DFT results

| Crystal | Symmetry | System | Functional | Work function [eV] |
|---|---|---|---|---|
| tetragonal Mg1 Rh1 Zr1 | No. 129 | (100)-oriented surface, 6.5 Å thick layer | HSE06 hybrid DFT | 3.29 |